AlBrCl2* → AlBrCl* + Cl* on the Al-terminated D0₂₃ ZrAl3(110) surface was studied in rev-vdW-DF2, where its Al-Cl distance in the transition state (breaking bond) equals 2.97 Å, its magnitude of the transition state's imaginary frequency (rigid slab) equals 79 cm-1, its net Bader charge on the adsorbate in the transition state equals -1.45 e and its zero-point correction to the forward barrier equals -0.01 eV.